Calculated properties

Task: estimate the GGA-PBEsol result for a neutral O vacancy defect (site 5 of 5) in TaNbO<sub>5</sub> (Pm, monoclinic) (28-atom supercell, elemental reference states).
Answer: E<sub>form</sub> 6.0 eV

Task: estimate the r2SCAN+rVV10 result for a neutral Te vacancy (3-fold site) in rhombohedral Sb2Te3 (R-3m) (under +3% of biaxial strain in the (0001) plane, 35-atom cell, Te-rich) (remark: doubtful: it includes the strain energy of another functional's geometry).
Answer: E<sub>form</sub> 1.6 eV

Task: estimate the MACE-MPA-0 (machine-learned potential) result for neutral O at an interstitial site in Hg<sub>2</sub>ZnTe<sub>3</sub> (C2, monoclinic) (24-atom supercell, elemental reference states).
Answer: E<sub>form</sub> -1.0 eV

Q: What does r2SCAN+D3(BJ) give for a neutral S vacancy defect (site 1 of 4) in NbMo<sub>3</sub>S<sub>4</sub>Se<sub>4</sub> (Pm, monoclinic) (24-atom supercell, elemental reference states)?
A: The E<sub>form</sub> is 3.1 eV.

Task: estimate the revPBE+D3(BJ) result for a neutral Se self-interstitial in TeSe<sub>5</sub> (P1, triclinic) (Te-rich case, periodic cell with 30 atoms) (remark: doubtful: it includes the strain energy of another functional's geometry).
Answer: E<sub>form</sub> 0.2 eV

Q: What does PET-OMat-S (machine-learned potential) give for a neutral Sb-on-Bi antisite defect in Ge<sub>2</sub>BiSbS<sub>5</sub> (R3m, rhombohedral) (36-atom supercell, elemental reference states) (remark: doubtful: it includes the strain energy of another functional's geometry)?
A: The E<sub>form</sub> is 0.1 eV.

Q: What does PBE+D3 give for a neutral C vacancy defect in ordered Sn<sub>0.75</sub>Si<sub>0.25</sub>C (P-43m, cubic) (32-atom supercell, elemental reference states) (remark: doubtful: it includes the strain energy of another functional's geometry)?
A: The E<sub>form</sub> is 1.5 eV.

Q: What does GGA-PBE give for a neutral S-on-Ge antisite defect (next to 1 S and 2 Se) in a sheet of ordered GeS<sub>0.5</sub>Se<sub>0.5</sub> (32-atom supercell, elemental reference states) (remark: doubtful: it includes the strain energy of another functional's geometry)?
A: The E<sub>form</sub> is 1.6 eV.

Q: What does GGA-PBE give for a neutral Te vacancy defect in MgTe (Fm-3m, cubic) (Te-rich case, periodic cell with 54 atoms)?
A: The E<sub>form</sub> is 2.5 eV.

Task: estimate the GGA-PBE result for a neutral S-on-Pt antisite defect in a sheet of PtS<sub>2</sub> (S-rich, in-plane ε<sub>xx</sub> = ε<sub>yy</sub> = +2%, 36 atoms per cell) (remark: doubtful: it includes the strain energy of another functional's geometry).
Answer: E<sub>form</sub> 1.6 eV

Q: What does GGA-PBEsol give for a neutral Ge-on-Sn antisite defect (site 4 of 4) in ordered Sn<sub>0.8</sub>Ge<sub>0.2</sub>Se<sub>0.2</sub>Te<sub>0.8</sub> (Cm, monoclinic) (30-atom supercell, elemental reference states)?
A: The E<sub>form</sub> is 0.5 eV.

Task: estimate the GGA-PBE result for a neutral Ge vacancy defect (site 3 of 3) in Ge<sub>3</sub>C (P-6m2, hexagonal) (Ge-rich case, periodic cell with 32 atoms) (remark: doubtful: it includes the strain energy of another functional's geometry).
Answer: E<sub>form</sub> -0.7 eV

Task: estimate the LAK result for a neutral O vacancy defect (site 3 of 4) in ordered Sn<sub>0.5</sub>Si<sub>0.5</sub>O<sub>2</sub> (P2<sub>1</sub>, monoclinic) (24-atom supercell, elemental reference states) (remark: doubtful: it includes the strain energy of another functional's geometry).
Answer: E<sub>form</sub> 3.9 eV

Q: What does PET-OMat-S (machine-learned potential) give for a neutral Ge vacancy defect (site 2 of 2) in Zr<sub>3</sub>Ge<sub>3</sub>N<sub>8</sub> (C2, monoclinic) (28-atom supercell, elemental reference states)?
A: The E<sub>form</sub> is 4.4 eV.

Task: estimate the r2SCAN+D3(BJ)-ATM result for a neutral O vacancy defect (3-fold site) in Sr<sub>2</sub>HfSnO<sub>6</sub> (C2/m, monoclinic) (30-atom supercell, elemental reference states) (remark: doubtful: it includes the strain energy of another functional's geometry).
Answer: E<sub>form</sub> 5.2 eV

Q: What does GGA-PBE give for a neutral Cd-on-Te antisite defect (next to 3 Cd and 1 Zn) in ordered Cd<sub>0.5</sub>Zn<sub>0.5</sub>Te (R3m, rhombohedral) (28-atom supercell, elemental reference states)?
A: The E<sub>form</sub> is 2.9 eV.

Q: What does rVV10 give for a neutral Mo self-interstitial in TiMoS<sub>2</sub>Se<sub>2</sub> (P3m1, trigonal) (24-atom supercell, elemental reference states)?
A: The E<sub>form</sub> is -0.7 eV.

Task: estimate the PET-MAD-S 1.6 (machine-learned potential) result for a neutral C vacancy defect in Si<sub>4</sub>C<sub>3</sub>Ge (P-43m, cubic) (64-atom supercell, elemental reference states).
Answer: E<sub>form</sub> 0.3 eV

Task: estimate the GGA-PBE result for a neutral Si vacancy defect (site 3 of 5) in ordered CoNiSi<sub>3.5</sub>Ge<sub>0.5</sub> (Fmm2, orthorhombic) (24-atom supercell, elemental reference states).
Answer: E<sub>form</sub> 2.0 eV

Task: estimate the optB88-vdW result for a neutral Cu interstitial in WMoS4 (P-6m2) (under +3% of biaxial strain in the (0001) plane, 24-atom cell, from the pure elements) (remark: doubtful: it includes the strain energy of another functional's geometry).
Answer: E<sub>form</sub> 1.7 eV

Task: estimate the PET-OMat-S (machine-learned potential) result for neutral H at an interstitial site in ordered WS<sub>0.5</sub>Se<sub>0.5</sub>Te (P3m1, trigonal) (24-atom supercell, elemental reference states) (remark: doubtful: it includes the strain energy of another functional's geometry).
Answer: E<sub>form</sub> 0.4 eV

Task: estimate the GGA-PBEsol result for a neutral vanadium vacancy defect in VCoSi (I-4m2, tetragonal) (24-atom supercell, -1% in-plane biaxial strain, (001)-oriented in the ordered crystal's frame, pure-element reservoirs).
Answer: E<sub>form</sub> 4.2 eV

Q: What does r²SCAN give for a neutral Au-on-Li antisite defect (next to 4 Ge and 4 Li) in Li<sub>2</sub>AuGe (F-43m, cubic) (32-atom supercell, elemental reference states)?
A: The E<sub>form</sub> is 1.2 eV.

Q: What does GGA-PBE give for a neutral N vacancy defect in ordered Sc<sub>0.5</sub>In<sub>0.5</sub>N (R-3m, rhombohedral) (28-atom supercell, elemental reference states) (remark: doubtful: it includes the strain energy of another functional's geometry)?
A: The E<sub>form</sub> is 2.7 eV.